First-principles data

An O atom (neighbours Ga at 1.81 Å (which has 4 O), In at 2.10 Å (6 O), In at 2.27 Å (5 O); 3.37 Å from the defect) at an O vacancy (charge 0; the missing O was bonded to 4 In; nearest metals In at 1.8 Å, In at 1.9 Å, In at 1.9 Å, In at 3.6 Å and In at 3.7 Å) in amorphous In-Ga-Zn oxide (In:Ga:Zn = 5:1:3) (1 eV broadening, energy scale calibrated to ZnO's measured peak) was studied in r²SCAN with half a core hole (remark: not checked against measurements; a learned potential made the glass), where its absolute height of the 1st of 3 peaks in the oxygen K-edge absorption spectrum equals 0.82 Mb, its O K-edge absorption cross section at the 2nd of 3 peaks equals 1.08 Mb and its σ_peak (O K-edge XAS, peak 3 of 3) equals 0.41 Mb.